DFT (PBEsol) run on bismuth niobate (P2/c, #13) finished: direction-averaged optical dielectric constant = 6.995, long-wavelength refractive index n∞ averaged over polarisation directions = 2.645
GAM run on Cd3BeTeS3 (R3m, #160) (remark: doubtful) finished: direction-averaged optical dielectric constant = 6.304, long-wavelength refractive index n∞ averaged over polarisation directions = 2.511